{"compound": "CaPt4Au8", "space_group": "I4/mmm", "method": "r2SCAN meta-GGA", "platinum electric field gradient (V_zz) [×10²¹ V/m²]": -13.2, "(V_xx − V_yy)/V_zz at the Pt site": 0.57}
{"compound": "tetragonal NiRh2Pd", "space_group": "P4/mmm, no. 123", "method": "r²SCAN+SOC", "orbital contribution to the Rh magnetic moment with spins oriented along the c axis [μ_B]": 0.082, "orbital contribution to the Pd magnetic moment with spins oriented along the c axis [μ_B]": 0.040, "rhodium orbital moment m_orb for S ∥ a [μ_B]": 0.089, "palladium orbital moment m_orb for S ∥ a [μ_B]": 0.036}